Simulation summary

| crystal | system | theory | remark | thermochemical reaction threshold ΔE(0 K) [eV] |
|---|---|---|---|---|
| gas-phase ion-pair formation e⁻ + CH2=CMeCOOMe → CH3OC(O)CCH2⁺ (rearranged) + CH3⁻ + e⁻ | parent molecule: methyl methacrylate | ωB97M-V//ωB97X-D3(BJ) | not checked against measurements | 12.34 |
| dissociative electron ionisation of an isolated POI molecule giving neutral PO, I⁺ and 2 outgoing electrons | - | PBE0-D3(BJ)//ωB97X-D3(BJ) | not checked against measurements | 12.80 |
| gas-phase dissociative electron attachment e⁻ + SiCl2(NMe2) → SiCl(NMe2) + Cl⁻ | - | CCSD(T)//ωB97X-D3(BJ) | not checked against measurements | -0.92 |
| dissociative electron ionisation of an isolated TeH molecule into Te⁺, neutral H and 2 outgoing electrons | - | B2GP-PLYP-D3(BJ)//ωB97X-D3(BJ) | not checked against measurements | 11.53 |
| gas-phase dissociative ionization e⁻ + SnMe3Br → SnMe3⁺ + Br + 2 e⁻ | - | ωB97M-V//ωB97X-D3(BJ) | not checked against measurements | 9.95 |
| the gas-phase ion-pair formation e⁻ + WPhCl5 → WPhCl4⁺ + Cl⁻ + e⁻ | - | B2GP-PLYP-D3(BJ)//ωB97X-D3(BJ) | not checked against measurements | 6.14 |
| the gas-phase dissociative ionization e⁻ + MoCl(NH2) → MoCl⁺ + NH2 + 2 e⁻ | - | ωB97M-V//ωB97X-D3(BJ) | not checked against measurements | 11.35 |
| e + SbH2 → H + SbH+ + 2e (dissociative ionization, gas phase) | - | B2GP-PLYP-D3(BJ)//ωB97X-D3(BJ) | not checked against measurements | 11.12 |
| gas-phase dissociative ionization e⁻ + BH2(iPr) → BH2 + iPr⁺ + 2 e⁻ | - | PBE0-D3(BJ)//ωB97X-D3(BJ) | not checked against measurements | 11.40 |
| gas-phase dissociative electron attachment e⁻ + GeMe(NH2) → GeMe + NH2⁻ | - | CCSD(T)//ωB97X-D3(BJ) | not checked against measurements | 3.08 |
| dissociative electron ionisation of an isolated HfClBr3 molecule giving neutral HfBr3, Cl⁺ and 2 outgoing electrons | - | ωB97M-V//ωB97X-D3(BJ) | not checked against measurements | 18.19 |
| gas-phase dissociative ionization e⁻ + B(O)Me → BO + CH3⁺ + 2 e⁻ | - | PBE0-D3(BJ)//ωB97X-D3(BJ) | not checked against measurements | 14.85 |
| the gas-phase ion-pair formation e⁻ + HCS → CS⁺ + H⁻ + e⁻ | - | CCSD(T)//ωB97X-D3(BJ) | not checked against measurements | 12.72 |
| reaction MgH(OH)(g) + e⁻ → Mg(OH)⁺(g) + H⁻(g) + e⁻ | - | r2SCAN-D4//ωB97X-D3(BJ) | not checked against measurements | 9.63 |
| dissociative electron attachment to gas-phase Ir(CO)3(NO) producing Ir(CO)2(NO)⁻ and CO | - | PBE0-D3(BJ)//ωB97X-D3(BJ) | not checked against measurements | -0.78 |
| gas-phase DEA reaction HNO + e⁻ → NO⁻ + H | - | r2SCAN-D4//ωB97X-D3(BJ) | not checked against measurements | 1.59 |
| gas-phase dissociative electron attachment e⁻ + Si(SiMe3)Cl2 → SiCl2⁻ + SiMe3 | - | CCSD(T)//ωB97X-D3(BJ) | not checked against measurements | 0.60 |
| gas-phase dissociative electron attachment e⁻ + thiophene → C4H3S (SMILES [c]1ccsc1) + H⁻ | - | B2GP-PLYP-D3(BJ)//ωB97X-D3(BJ) | not checked against measurements | 4.39 |
| gas-phase dissociative ionization e⁻ + TiMeF2 → TiF2⁺ + CH3 + 2 e⁻ | - | r2SCAN-D4//ωB97X-D3(BJ) | not checked against measurements | 10.56 |
| gas-phase dissociative ionization e⁻ + RuMeF3 → RuF3 + CH3⁺ + 2 e⁻ | - | PBE0-D3(BJ)//ωB97X-D3(BJ) | not checked against measurements; a ground state's spin is unsure | 12.03 |
| the gas-phase dissociative electron attachment e⁻ + OsO3F2 → OsO2F2⁻ + O | - | r2SCAN-D4//ωB97X-D3(BJ) | not checked against measurements | 1.19 |
| electron-induced fragmentation of gas-phase ReCl into Cl⁺, a neutral rhenium atom and 2 outgoing electrons | - | PBE0-D3(BJ)//ωB97X-D3(BJ) | not checked against measurements; includes a large, rough spin-orbit shift; a ground state's spin is unsure | 16.47 |
| dissociation of an isolated AsO2Cl molecule into AsO2 and Cl⁻ upon capture of a free electron | - | ωB97M-V//ωB97X-D3(BJ) | not checked against measurements | -1.00 |
| e + SF2Br → Br + SF2+ + 2e (dissociative ionization, gas phase) | - | CCSD(T)//ωB97X-D3(BJ) | not checked against measurements | 10.44 |